FeMoCo3Pt3 [P-4m2], 1 + 1 superlattice by GGA-PBEsol (remark: doubtful: it includes the strain energy of another functional's geometry) → formation energy -0.10 eV per atom